Relaxed structures from a DFT study of CH3 adsorbed on Al-terminated Al3Ti(110) precovered with 8.6 CH3 per nm²

They can include metastable forms and reference structures, such as a clean host or a free molecule. Learned potentials proposed many of the starting structures, and made any amorphous part.

A slab (Al66C13H39Ti18), relaxed in rev-vdW-DF2 with the first 48 atoms held:
136
Lattice="10.842 0 0 -2.7105 12.9145 0 0 0 25" pbc="T T F"
Al 1.355 2.152 6
Al 4.066 2.152 6
Al 6.776 2.152 6
Al 9.487 2.152 6
Al -1.355 6.457 6
Al 1.355 6.457 6
Al 4.066 6.457 6
Al 6.776 6.457 6
Al -1.355 10.762 6
Al 1.355 10.762 6
Al 4.066 10.762 6
Al 6.776 10.762 6
Al 0 0 7.355
Ti 2.711 0 7.355
Al 5.421 0 7.355
Ti 8.132 0 7.355
Ti 0 4.305 7.355
Al 2.71 4.305 7.355
Ti 5.421 4.305 7.355
Al 8.132 4.305 7.355
Al 0 8.61 7.355
Ti 2.711 8.61 7.355
Al 5.421 8.61 7.355
Ti 8.131 8.61 7.355
Al 1.355 2.152 8.71
Al 4.066 2.152 8.71
Al 6.776 2.152 8.71
Al 9.487 2.152 8.71
Al -1.355 6.457 8.71
Al 1.355 6.457 8.71
Al 4.066 6.457 8.71
Al 6.776 6.457 8.71
Al -1.355 10.762 8.71
Al 1.355 10.762 8.71
Al 4.066 10.762 8.71
Al 6.776 10.762 8.71
Ti 0 0 10.066
Al 2.711 0 10.066
Ti 5.421 0 10.066
Al 8.132 0 10.066
Al 0 4.305 10.066
Ti 2.71 4.305 10.066
Al 5.421 4.305 10.066
Ti 8.132 4.305 10.066
Ti 0 8.61 10.066
Al 2.711 8.61 10.066
Ti 5.421 8.61 10.066
Al 8.131 8.61 10.066
Al 6.75 2.119 11.442
Al 1.346 2.177 11.429
Al 4.058 2.176 11.359
Al 9.465 2.151 11.442
Al 1.332 6.46 11.442
Al 4.04 6.458 11.411
Al 9.459 6.473 11.401
Al 4.087 10.721 11.44
Al 1.397 10.8 11.428
Al 6.773 10.781 11.379
Al 6.768 6.442 11.462
Al -1.366 10.789 11.459
Ti 2.695 8.601 12.635
Ti 2.725 0.043 12.694
Ti -0.054 4.308 12.669
Al 0.025 0.128 12.841
Ti 5.311 4.245 12.818
Al 2.609 4.461 12.832
Al -0.016 8.737 12.764
Al 2.783 12.848 12.83
Ti 5.47 12.879 12.806
Al 8.032 4.249 12.879
Al 5.417 8.551 12.936
Ti 8.163 8.582 12.882
Al 4.013 2.064 13.949
Al -1.299 6.328 13.989
Al 6.81 10.717 13.979
Al 3.966 6.501 14.103
Al 3.96 10.727 14.1
Al 6.816 2.015 14.203
Al 6.678 6.242 14.242
Al -1.295 11.013 14.233
Al 1.345 1.994 14.302
Al 9.518 2.41 14.268
C 1.264 8.63 14.415
H 2.383 8.701 14.584
H 0.996 7.673 14.889
Al 1.056 12.282 14.936
Al 0.7 4.784 15.032
H 8.422 0.055 15.055
H 4.946 4.341 15.072
H 8.399 8.559 15.107
H 0.888 9.436 15.068
C 4.225 3.521 15.326
C 9.134 7.747 15.368
C 6.409 12.141 15.356
H 3.275 4.011 15.571
H -0.81 8.26 15.721
H 7.337 12.633 15.672
C 3.683 6.808 16.069
C 3.959 10.29 16.062
C 6.459 1.631 16.152
H 4.631 3.074 16.242
C 6.807 5.92 16.234
H 8.667 7.258 16.231
C -1.542 10.816 16.245
H 5.933 11.679 16.231
H 5.446 1.25 16.326
C 1.602 1.858 16.315
C 9.341 2.605 16.276
H 2.716 7.262 16.317
H 4.855 9.685 16.273
H 4.466 7.506 16.396
H 3.088 9.701 16.377
H 7.156 0.86 16.508
H 2.616 1.492 16.531
H 8.557 3.346 16.49
H 7.757 5.428 16.497
H 8.354 10.311 16.491
H 5.996 5.255 16.563
H 0.884 1.12 16.709
H -0.572 2.974 16.72
H 3.789 5.89 16.66
H -0.738 10.251 16.738
H 3.998 11.19 16.689
H -1.565 11.815 16.705
H 9.086 1.675 16.8
H 6.592 2.522 16.784
H 6.726 6.848 16.822
H 1.47 2.776 16.902
C 0.843 5.324 16.932
C 1.378 12.001 16.873
H 0.801 6.421 17.02
H 1.337 10.931 17.126
H 2.334 12.392 17.234
H 0.569 12.497 17.43
H -0.032 4.922 17.469
H 1.751 4.985 17.451

A slab (Al66C13H39Ti18), relaxed in rev-vdW-DF2 with the first 48 atoms held:
136
Lattice="10.842 0 0 -2.7105 12.9145 0 0 0 25" pbc="T T F"
Al 1.355 2.152 6
Al 4.066 2.152 6
Al 6.776 2.152 6
Al 9.487 2.152 6
Al -1.355 6.457 6
Al 1.355 6.457 6
Al 4.066 6.457 6
Al 6.776 6.457 6
Al -1.355 10.762 6
Al 1.355 10.762 6
Al 4.066 10.762 6
Al 6.776 10.762 6
Al 0 0 7.355
Ti 2.711 0 7.355
Al 5.421 0 7.355
Ti 8.132 0 7.355
Ti 0 4.305 7.355
Al 2.71 4.305 7.355
Ti 5.421 4.305 7.355
Al 8.132 4.305 7.355
Al 0 8.61 7.355
Ti 2.711 8.61 7.355
Al 5.421 8.61 7.355
Ti 8.131 8.61 7.355
Al 1.355 2.152 8.71
Al 4.066 2.152 8.71
Al 6.776 2.152 8.71
Al 9.487 2.152 8.71
Al -1.355 6.457 8.71
Al 1.355 6.457 8.71
Al 4.066 6.457 8.71
Al 6.776 6.457 8.71
Al -1.355 10.762 8.71
Al 1.355 10.762 8.71
Al 4.066 10.762 8.71
Al 6.776 10.762 8.71
Ti 0 0 10.066
Al 2.711 0 10.066
Ti 5.421 0 10.066
Al 8.132 0 10.066
Al 0 4.305 10.066
Ti 2.71 4.305 10.066
Al 5.421 4.305 10.066
Ti 8.132 4.305 10.066
Ti 0 8.61 10.066
Al 2.711 8.61 10.066
Ti 5.421 8.61 10.066
Al 8.131 8.61 10.066
Al 4.095 2.19 11.347
Al 9.493 6.416 11.344
Al 1.353 2.155 11.404
Al 6.79 2.159 11.433
Al 9.491 2.15 11.416
Al 4.033 6.437 11.445
Al 6.779 6.427 11.45
Al 6.789 10.737 11.41
Al -1.366 10.803 11.441
Al 1.4 10.797 11.411
Al 4.099 10.758 11.498
Al 1.319 6.466 11.582
Ti 2.813 0.063 12.669
Ti -0.031 4.272 12.736
Ti 2.685 8.65 12.721
Al 5.52 0.058 12.773
Al 2.652 4.261 12.785
Ti 5.371 4.262 12.831
Al 5.422 8.478 12.816
Al -0.052 8.81 12.845
Ti 5.55 12.866 12.776
Al 0.107 0.071 12.889
Al 8.093 4.219 12.909
Ti 8.129 8.621 12.879
Al -1.221 6.494 13.885
Al 4.106 2.025 13.957
Al 6.804 10.661 14.052
Al 6.866 1.966 14.213
Al 1.46 2.104 14.235
Al 9.57 2.195 14.186
Al 6.8 6.31 14.216
Al 3.745 6.49 14.182
Al 1.602 10.907 14.151
Al -1.172 11.068 14.226
H 8.283 0.111 14.789
H 0.174 4.291 14.785
H 5.18 4.418 14.931
Al 1.378 8.06 14.901
Al 3.866 9.343 14.896
C -0.104 5.347 15.092
H 8.253 8.469 15.066
C 5.621 11.929 15.066
C 4.525 3.539 15.209
C 7.5 9.249 15.354
H 4.605 11.666 15.378
H 3.562 3.957 15.503
H 0.844 5.746 15.473
H 6.637 8.71 15.755
H -0.764 5.174 15.958
H 6.232 11.996 15.987
H 5.009 3.147 16.108
C 1.852 11.492 16.08
C 6.544 1.541 16.172
C 1.784 2.146 16.238
C 9.456 2.462 16.192
C 7.085 6.104 16.21
C 3.466 6.208 16.187
H 7.985 9.787 16.176
C -1.379 11.515 16.179
H 1.369 12.477 16.163
H 5.541 1.122 16.336
H 8.597 3.099 16.439
H 2.651 5.493 16.385
H 2.892 11.619 16.413
H -2.397 11.856 16.428
H -0.703 12.353 16.387
H 7.268 0.801 16.534
H 2.794 1.795 16.5
H 7.046 5.031 16.462
H 8.062 6.491 16.541
H -0.488 2.968 16.56
H 1.067 1.487 16.747
H 9.351 1.517 16.745
H 1.667 3.16 16.654
H 4.37 5.787 16.652
H 3.217 7.124 16.74
C 0.638 8.1 16.744
H -0.409 8.443 16.725
H 6.648 2.428 16.814
H 6.319 6.615 16.813
C 4.387 9.382 16.817
H 1.356 10.816 16.791
H -1.111 10.692 16.86
H 4.977 8.495 17.088
H 4.968 10.27 17.102
H 0.659 7.11 17.221
H 1.201 8.789 17.392
H 3.478 9.371 17.439

A slab (Al66C13H39Ti18), relaxed in rev-vdW-DF2 with the first 48 atoms held:
136
Lattice="10.842 0 0 -2.7105 12.9145 0 0 0 25" pbc="T T F"
Al 1.355 2.152 6
Al 4.066 2.152 6
Al 6.776 2.152 6
Al 9.487 2.152 6
Al -1.355 6.457 6
Al 1.355 6.457 6
Al 4.066 6.457 6
Al 6.776 6.457 6
Al -1.355 10.762 6
Al 1.355 10.762 6
Al 4.066 10.762 6
Al 6.776 10.762 6
Al 0 0 7.355
Ti 2.711 0 7.355
Al 5.421 0 7.355
Ti 8.132 0 7.355
Ti 0 4.305 7.355
Al 2.71 4.305 7.355
Ti 5.421 4.305 7.355
Al 8.132 4.305 7.355
Al 0 8.61 7.355
Ti 2.711 8.61 7.355
Al 5.421 8.61 7.355
Ti 8.131 8.61 7.355
Al 1.355 2.152 8.71
Al 4.066 2.152 8.71
Al 6.776 2.152 8.71
Al 9.487 2.152 8.71
Al -1.355 6.457 8.71
Al 1.355 6.457 8.71
Al 4.066 6.457 8.71
Al 6.776 6.457 8.71
Al -1.355 10.762 8.71
Al 1.355 10.762 8.71
Al 4.066 10.762 8.71
Al 6.776 10.762 8.71
Ti 0 0 10.066
Al 2.711 0 10.066
Ti 5.421 0 10.066
Al 8.132 0 10.066
Al 0 4.305 10.066
Ti 2.71 4.305 10.066
Al 5.421 4.305 10.066
Ti 8.132 4.305 10.066
Ti 0 8.61 10.066
Al 2.711 8.61 10.066
Ti 5.421 8.61 10.066
Al 8.131 8.61 10.066
Al 6.77 2.118 11.419
Al 9.471 2.146 11.445
Al 1.339 2.166 11.434
Al 4.046 2.17 11.408
Al 1.344 6.44 11.448
Al 4.035 6.457 11.413
Al 9.47 6.48 11.4
Al 6.765 10.782 11.378
Al 6.776 6.453 11.451
Al 4.081 10.723 11.451
Al -1.365 10.791 11.466
Al 1.399 10.809 11.459
Ti 2.695 8.571 12.642
Ti 2.716 0.069 12.7
Ti -0.042 4.312 12.659
Ti 5.358 4.271 12.69
Al 0.005 0.106 12.812
Al 8.06 4.269 12.83
Al -0.013 8.73 12.761
Ti 5.443 12.89 12.811
Al 5.455 0 12.871
Al 2.652 4.355 12.872
Ti 8.159 8.58 12.883
Al 5.409 8.517 12.954
Al -1.285 6.32 13.991
Al 6.793 10.719 13.974
Al 3.996 6.355 14.139
Al 3.919 10.736 14.091
Al 6.753 2.132 14.192
Al 4.016 2.343 14.23
Al 6.681 6.168 14.234
Al -1.293 11.033 14.233
Al 9.507 2.467 14.261
Al 1.336 1.881 14.352
C 1.258 8.616 14.417
H 2.376 8.666 14.593
H 0.97 7.67 14.901
H 8.386 0.089 15.012
Al 0.703 4.743 15.039
Al 0.988 12.419 14.986
H 8.372 8.547 15.088
H 0.893 9.44 15.054
C 6.334 12.148 15.331
C 9.108 7.737 15.358
H -0.845 8.255 15.725
H 7.268 12.608 15.673
C 3.885 10.287 16.049
C 6.46 1.628 16.126
C 3.832 3.079 16.111
C 3.667 6.747 16.077
C 9.217 2.759 16.238
H 2.953 3.732 16.187
C 6.785 5.875 16.224
H 8.629 7.246 16.213
C -1.56 10.796 16.238
H 5.818 11.709 16.194
H 5.476 1.179 16.276
C 1.183 1.579 16.348
H 4.718 3.704 16.284
H 2.715 7.246 16.289
H 4.777 9.674 16.264
H 7.207 0.89 16.447
H 8.385 3.459 16.386
H 4.47 7.419 16.413
H 3.009 9.7 16.351
H 5.987 5.179 16.517
H 7.744 5.425 16.523
H 8.342 10.272 16.469
H 0.275 1.02 16.608
H 2.049 0.979 16.654
H 10.108 3.204 16.691
H 3.72 5.832 16.682
H -0.75 10.231 16.722
H 3.922 11.181 16.684
H -1.6 11.783 16.72
H 9 1.844 16.804
H 6.522 2.499 16.792
H 6.644 6.802 16.802
H 3.772 2.337 16.919
C 0.775 5.312 16.937
C 1.334 12.06 16.908
H 1.197 2.485 16.968
H 0.937 6.398 17.002
H 1.301 10.979 17.106
H 2.297 12.435 17.272
H -0.207 5.104 17.391
H 0.54 12.52 17.515
H 1.547 4.827 17.553

A slab (Al66C13H39Ti18), relaxed in rev-vdW-DF2 with the first 48 atoms held:
136
Lattice="10.842 0 0 -2.7105 12.9145 0 0 0 25" pbc="T T F"
Al 1.355 2.152 6
Al 4.066 2.152 6
Al 6.776 2.152 6
Al 9.487 2.152 6
Al -1.355 6.457 6
Al 1.355 6.457 6
Al 4.066 6.457 6
Al 6.776 6.457 6
Al -1.355 10.762 6
Al 1.355 10.762 6
Al 4.066 10.762 6
Al 6.776 10.762 6
Al 0 0 7.355
Ti 2.711 0 7.355
Al 5.421 0 7.355
Ti 8.132 0 7.355
Ti 0 4.305 7.355
Al 2.71 4.305 7.355
Ti 5.421 4.305 7.355
Al 8.132 4.305 7.355
Al 0 8.61 7.355
Ti 2.711 8.61 7.355
Al 5.421 8.61 7.355
Ti 8.131 8.61 7.355
Al 1.355 2.152 8.71
Al 4.066 2.152 8.71
Al 6.776 2.152 8.71
Al 9.487 2.152 8.71
Al -1.355 6.457 8.71
Al 1.355 6.457 8.71
Al 4.066 6.457 8.71
Al 6.776 6.457 8.71
Al -1.355 10.762 8.71
Al 1.355 10.762 8.71
Al 4.066 10.762 8.71
Al 6.776 10.762 8.71
Ti 0 0 10.066
Al 2.711 0 10.066
Ti 5.421 0 10.066
Al 8.132 0 10.066
Al 0 4.305 10.066
Ti 2.71 4.305 10.066
Al 5.421 4.305 10.066
Ti 8.132 4.305 10.066
Ti 0 8.61 10.066
Al 2.711 8.61 10.066
Ti 5.421 8.61 10.066
Al 8.131 8.61 10.066
Al 4.054 2.144 11.412
Al 6.793 2.144 11.408
Al 9.52 2.201 11.445
Al 4.071 6.449 11.399
Al 6.77 6.441 11.425
Al 1.347 6.46 11.369
Al 9.467 6.46 11.406
Al 4.035 10.718 11.45
Al -1.352 10.777 11.414
Al 6.756 10.772 11.413
Al 1.358 2.186 11.521
Al 1.347 10.738 11.505
Ti 2.71 0.002 12.703
Ti 8.132 0.009 12.728
Ti 5.445 4.256 12.722
Al 2.808 4.364 12.729
Ti 2.665 8.521 12.739
Al -0.121 8.561 12.711
Ti 8.083 8.637 12.733
Al 10.807 0.009 12.838
Ti 0.035 4.423 12.767
Al 2.745 12.908 12.837
Al 8.166 4.32 12.929
Al 5.385 8.574 12.987
Al 1.359 6.492 14.015
Al 6.765 2.104 14.167
Al 9.531 2.131 14.152
Al 3.913 2.245 14.186
Al 4.109 6.371 14.187
Al 6.772 6.417 14.204
Al 9.408 6.649 14.225
Al -1.212 10.688 14.184
Al 4.034 10.803 14.154
Al 6.788 10.819 14.164
H 2.182 9.202 14.593
H 0.468 3.879 14.715
Al 1.538 0.824 14.866
Al 1.175 12.104 14.862
C 1.647 8.285 14.975
C 1.034 4.783 15.071
H 0.658 8.658 15.255
H 2.018 4.401 15.357
H 2.197 8.043 15.893
H 0.495 5.075 15.982
C 6.702 1.566 16.107
C 9.539 2.698 16.088
C 6.804 5.715 16.103
H 4.809 9.379 16.146
C 4.069 10.193 16.079
C 6.856 11.39 16.094
C 3.812 2.699 16.161
H 8.806 3.512 16.178
H 6.09 4.886 16.183
C 3.748 6.283 16.182
C -1.107 6.8 16.219
C -1.128 10.225 16.158
H 7.476 0.812 16.304
H 5.735 1.122 16.349
H 7.819 11.854 16.316
H 6.072 12.136 16.285
H -0.338 3.068 16.445
H 2.92 3.271 16.442
H 4.689 3.32 16.393
H 7.791 5.321 16.361
H -1.997 9.589 16.375
H 3.111 9.808 16.438
H 2.696 6.239 16.494
H -0.143 7.232 16.516
H -0.232 9.67 16.46
H 4.239 5.406 16.614
H 4.193 7.179 16.646
H 8.944 7.438 16.638
H 9.223 1.882 16.748
H -1.189 5.817 16.707
C 1.166 0.974 16.808
H 3.849 1.821 16.818
H 6.863 2.421 16.779
H 6.534 6.486 16.842
H 6.719 10.545 16.783
H 4.383 10.997 16.753
H -1.187 11.107 16.81
C 1.582 11.925 16.793
H 2.62 12.172 17.035
H 0.133 0.723 17.07
H 1.371 1.987 17.18
H 1.383 10.907 17.153
H 1.827 0.288 17.355
H 0.933 12.604 17.364

A slab (Al66C13H39Ti18), relaxed in rev-vdW-DF2 with the first 48 atoms held:
136
Lattice="10.842 0 0 -2.7105 12.9145 0 0 0 25" pbc="T T F"
Al 1.355 2.152 6
Al 4.066 2.152 6
Al 6.776 2.152 6
Al 9.487 2.152 6
Al -1.355 6.457 6
Al 1.355 6.457 6
Al 4.066 6.457 6
Al 6.776 6.457 6
Al -1.355 10.762 6
Al 1.355 10.762 6
Al 4.066 10.762 6
Al 6.776 10.762 6
Al 0 0 7.355
Ti 2.711 0 7.355
Al 5.421 0 7.355
Ti 8.132 0 7.355
Ti 0 4.305 7.355
Al 2.71 4.305 7.355
Ti 5.421 4.305 7.355
Al 8.132 4.305 7.355
Al 0 8.61 7.355
Ti 2.711 8.61 7.355
Al 5.421 8.61 7.355
Ti 8.131 8.61 7.355
Al 1.355 2.152 8.71
Al 4.066 2.152 8.71
Al 6.776 2.152 8.71
Al 9.487 2.152 8.71
Al -1.355 6.457 8.71
Al 1.355 6.457 8.71
Al 4.066 6.457 8.71
Al 6.776 6.457 8.71
Al -1.355 10.762 8.71
Al 1.355 10.762 8.71
Al 4.066 10.762 8.71
Al 6.776 10.762 8.71
Ti 0 0 10.066
Al 2.711 0 10.066
Ti 5.421 0 10.066
Al 8.132 0 10.066
Al 0 4.305 10.066
Ti 2.71 4.305 10.066
Al 5.421 4.305 10.066
Ti 8.132 4.305 10.066
Ti 0 8.61 10.066
Al 2.711 8.61 10.066
Ti 5.421 8.61 10.066
Al 8.131 8.61 10.066
Al 1.316 2.147 11.449
Al 6.795 2.115 11.351
Al 4.049 2.17 11.418
Al 1.375 6.433 11.419
Al -1.316 6.478 11.436
Al 4.051 6.465 11.43
Al 6.773 6.476 11.424
Al 4.037 10.745 11.415
Al 6.737 10.73 11.429
Al -1.342 10.775 11.434
Al 1.36 10.807 11.441
Al 9.463 2.138 11.571
Ti 2.689 0.058 12.685
Ti -0.002 4.304 12.728
Ti 5.446 4.288 12.735
Ti 2.69 8.6 12.667
Ti 5.347 12.877 12.748
Al 8.114 4.42 12.819
Al -0.074 8.644 12.756
Ti 8.144 8.621 12.765
Al 8.108 12.794 12.844
Al 2.744 4.302 12.852
Al 5.434 8.589 12.948
Al 2.671 12.898 12.861
Al 6.874 2.22 13.922
Al 4.09 6.366 14.145
Al 4.054 10.767 14.092
Al 1.202 1.993 14.219
Al 4.079 2.274 14.22
Al 6.82 6.443 14.22
Al -1.178 6.477 14.189
Al 6.818 10.767 14.219
Al -1.196 10.859 14.2
C 1.365 8.65 14.259
H 2.055 9.557 14.283
H 2.004 7.717 14.358
H 5.388 12.794 14.782
Al 9.573 3.543 14.868
Al 1.164 4.895 14.953
Al 0.859 12.55 15.048
C 7.853 0.935 15.125
H 0.801 8.719 15.19
H 8.775 1.255 15.622
H 7.11 0.743 15.921
C 3.592 10.485 16.024
C 0.81 1.463 16.139
C 3.738 6.894 16.055
C -0.916 6.989 16.133
H -0.128 0.886 16.189
C 4.35 2.743 16.178
H 4.495 3.835 16.202
C 6.81 6.257 16.229
H 2.565 10.158 16.229
C -0.943 10.433 16.17
C 6.779 10.924 16.233
H 2.757 7.337 16.267
H 4.496 7.653 16.293
H 0.064 7.431 16.363
H 9.158 7.724 16.403
H 4.262 9.696 16.395
H 0.046 10.034 16.438
H 1.6 0.779 16.48
H -1.69 9.688 16.471
H 5.256 2.284 16.603
H 6.001 5.593 16.561
H 7.752 5.838 16.59
H 3.782 11.386 16.622
H 5.865 11.407 16.596
H 7.628 11.526 16.58
C 8.901 3.446 16.741
H 3.887 6.051 16.742
H 6.672 7.24 16.705
H 6.852 9.933 16.708
H 3.503 2.485 16.83
H 7.801 3.42 16.762
H -1.03 6.134 16.81
H -1.106 11.322 16.799
H 0.751 2.275 16.876
C 1.463 4.864 16.91
C 1.36 12.582 16.965
H 5.067 0.106 17.112
H 2.385 4.33 17.174
H 9.272 2.548 17.256
H 9.219 4.315 17.334
H 1.514 5.871 17.342
H 0.62 4.343 17.389
H 1.357 11.584 17.421
H 3.358 0.292 17.525

A slab (Al66C12H36Ti18), relaxed in rev-vdW-DF2 with the first 48 atoms held:
132
Lattice="10.842 0 0 -2.7105 12.9145 0 0 0 25" pbc="T T F"
Al 1.355 2.152 6
Al 4.066 2.152 6
Al 6.776 2.152 6
Al 9.487 2.152 6
Al -1.355 6.457 6
Al 1.355 6.457 6
Al 4.066 6.457 6
Al 6.776 6.457 6
Al -1.355 10.762 6
Al 1.355 10.762 6
Al 4.066 10.762 6
Al 6.776 10.762 6
Al 0 0 7.355
Ti 2.711 0 7.355
Al 5.421 0 7.355
Ti 8.132 0 7.355
Ti 0 4.305 7.355
Al 2.71 4.305 7.355
Ti 5.421 4.305 7.355
Al 8.132 4.305 7.355
Al 0 8.61 7.355
Ti 2.711 8.61 7.355
Al 5.421 8.61 7.355
Ti 8.131 8.61 7.355
Al 1.355 2.152 8.71
Al 4.066 2.152 8.71
Al 6.776 2.152 8.71
Al 9.487 2.152 8.71
Al -1.355 6.457 8.71
Al 1.355 6.457 8.71
Al 4.066 6.457 8.71
Al 6.776 6.457 8.71
Al -1.355 10.762 8.71
Al 1.355 10.762 8.71
Al 4.066 10.762 8.71
Al 6.776 10.762 8.71
Ti 0 0 10.066
Al 2.711 0 10.066
Ti 5.421 0 10.066
Al 8.132 0 10.066
Al 0 4.305 10.066
Ti 2.71 4.305 10.066
Al 5.421 4.305 10.066
Ti 8.132 4.305 10.066
Ti 0 8.61 10.066
Al 2.711 8.61 10.066
Ti 5.421 8.61 10.066
Al 8.131 8.61 10.066
Al -1.337 6.454 11.292
Al 1.353 6.478 11.346
Al 4.039 2.157 11.413
Al 6.776 2.15 11.421
Al 4.08 6.462 11.437
Al 6.766 10.74 11.432
Al -1.333 10.754 11.416
Al 1.358 2.188 11.537
Al 9.519 2.183 11.456
Al 6.8 6.456 11.454
Al 1.356 10.731 11.494
Al 4.038 10.716 11.47
Ti 5.448 4.291 12.721
Ti 0.009 4.367 12.735
Al -0.063 8.555 12.69
Ti 8.15 8.607 12.726
Ti 0.003 12.895 12.701
Ti 5.417 12.907 12.738
Al 2.756 4.451 12.805
Ti 2.672 8.536 12.783
Al 2.74 12.905 12.841
Al 8.09 12.88 12.825
Al 8.134 4.242 12.943
Al 5.425 8.555 13.006
Al 9.473 6.487 13.846
Al 1.399 6.485 13.945
Al 3.798 2.222 14.105
Al 9.492 2.042 14.181
Al 6.724 2.073 14.217
Al -1.131 10.692 14.166
Al 6.842 10.796 14.226
Al 4.107 10.876 14.186
Al 4.197 6.243 14.284
Al 6.876 6.376 14.322
H 1.849 9.255 14.604
Al 1.44 0.762 14.854
Al 1.157 12.293 14.933
C 1.913 8.205 14.996
H 0.026 4.375 15.113
C 0.104 5.47 15.271
H 0.983 8.125 15.584
H 2.743 8.157 15.702
C 3.258 2.951 15.917
H 2.269 3.44 15.873
H -0.777 5.742 15.89
H 0.947 5.596 15.984
C 9.559 2.66 16.108
C -0.801 10.028 16.057
C 3.834 10.412 16.12
C 6.449 2.101 16.212
H 8.896 3.532 16.215
H 3.991 3.73 16.159
H -1.428 9.133 16.208
H 0.244 9.745 16.236
C 6.908 10.884 16.237
C 3.969 6.265 16.293
C 7.206 6.502 16.318
H 4.432 9.509 16.318
H 2.804 10.213 16.429
H 5.423 1.891 16.524
H -0.29 2.934 16.484
H 6.717 3.096 16.604
H 8.235 6.812 16.565
H 7.908 11.098 16.615
H 6.232 11.671 16.6
H 7.106 1.354 16.682
H 3.246 2.234 16.747
H 4.664 5.539 16.737
H 2.96 6.006 16.65
H 4.228 7.251 16.712
H 6.587 9.922 16.666
C 0.985 0.649 16.782
H 9.173 1.861 16.756
H 7.009 5.541 16.82
H 6.539 7.258 16.761
H -1.061 10.757 16.835
H 4.228 11.217 16.754
H -0.068 0.381 16.926
C 1.547 12.4 16.873
H 2.61 12.573 17.069
H 3.696 0.321 17.314
H 1.173 1.592 17.312
H -1.112 12.787 17.258
H 1.245 11.485 17.401
